Calculated properties

r2SCAN+rVV10 predicts that a (011) slab of N₉PS (space group P2₁/c, No. 14) has a specific surface energy of 0.11 J/m².